Simulation summary

tetragonal MnNi12Sn3 (space group P4/mmm) was studied in r2SCAN + spin-orbit coupling, where its spin magnetisation equals 0.41 T. cubic Ba2AgIrO6 (space group Fm-3m) was studied in DFT-r2SCAN, where its magnetisation equals 0.29 T and its spin polarisation at Fermi level equals 53 %. La2Mg3Pd2 (space group C2/m) was studied in DFT-r2SCAN, where its field gradient Vzz (La) equals 4.05 ×10²¹ V/m², its field gradient's asymmetry (La) equals 0.99, its quadrupole coupling size (La) equals 20.2 MHz, its highest NQR line (La) equals 3.87 MHz, its field gradient Vzz (Pd) equals 10.2 ×10²¹ V/m² and its field gradient's asymmetry (Pd) equals 0.69. Within DFT-r2SCAN, rhombohedral Na2TlIn6 (space group R-3m) is found to have a permittivity at 633 nm (ε1) of -26 and a permittivity at 633 nm (ε2) of 20. tetragonal Hf2FePtBi2 (space group I-42d) was studied in DFT-r2SCAN, where its bulk over shear modulus equals 2.32, its longitudinal sound speed equals 3.97 km/s, its transverse sound speed equals 2.08 km/s, its mean sound speed equals 2.32 km/s, its Debye temperature equals 251 K and its minimum lattice thermal conductivity equals 0.59 W/(m K). Within r2SCAN+U+rVV10, cubic Rb2MnSnBr6 (space group Fm-3m) is found to have a field gradient Vzz (Rb) of 0.00 ×10²¹ V/m², a field gradient Vzz (Mn) of 0.00 ×10²¹ V/m², a field gradient Vzz (Sn) of -0.23 ×10²¹ V/m², a field gradient's asymmetry (Sn) of 0.00, a field gradient Vzz (Br) of 21.1 ×10²¹ V/m² and a field gradient's asymmetry (Br) of 0.00. orthorhombic Y3Sc3RhSi2 (space group Amm2) was studied in DFT-r2SCAN, where its nearest neighbours (Sc–Rh) equals 2.74 Å, its nearest neighbours (Sc–Si) equals 2.89 Å, its nearest neighbours (Y–Rh) equals 2.97 Å and its nearest neighbours (Y–Si) equals 3.06 Å. orthorhombic ZrTa2Mo (space group Immm) was studied in DFT-r2SCAN, where its formation energy equals -0.02 eV per atom.